Computed values

monoclinic SrSn3O4 in Cm; r2SCAN+rVV10 (remark: doubtful); directional harmonic mean hole mass ⟨1/mh*⟩⁻¹ 1.208 m₀
orthorhombic MnIr3 in Cmcm, biaxially strained by +1% in the (001) plane; GGA-PBEsol; cell volume per atom 13.6 Å3/atom
trigonal AuCuAl2 in P-3m1; EAM (force field); C11 90.09 GPa; C12 104.7 GPa; C13 85.43 GPa; C33 118.7 GPa; C44 31.14 GPa
orthorhombic Zn3SO2 in Cmc21; HSE06@PBE; calculated band gap Eg 2.84 eV